First-principles data

Compound & Case & Theory & Remark & ⁶⁷Zn C_Q [MHz] & EFG asymmetry parameter η \\
\hline
a-GaZnO (Ga:Zn = 1:5) & Zn atom (bonded to 4 O at 1.95 to 1.99 Å) (the lower in coupling of 2 such), pristine, quenched model 7 & r2SCAN & such values missed their lab check; a learned potential made the glass & 13.2 & 0.68 \\